Calculated properties

Calculations on Mn<sub>2</sub>NiCoCa<sub>6</sub>O<sub>12</sub> (R32) with PBEsol+U (remark: not the ground state; doubtful: it includes the strain energy of another functional's geometry) yield an energy of mixing from Ca3CoMnO6 and Ca3NiMnO6 in the R-3c structure of 1.081 meV/atom.